## ordered Si2.5Ge0.5N4 in I-4, tetragonal
WC results
remark: doubtful: it includes the strain energy of another functional's geometry
energy of mixing from Si3N4 and Ge3N4 in the I-43d structure: 3.792 meV/atom

## ordered Si1.5Ge1.5N4 in C2, monoclinic
WC results
remark: doubtful: it includes the strain energy of another functional's geometry
energy of mixing from Si3N4 and Ge3N4 in the I-43d structure: 1.107 meV/atom

## Ge2N4Si in I-42d, tetragonal
vdW-DF-cx results
energy of mixing from Si3N4 and Ge3N4 in the I-43d structure: -0.214 meV/atom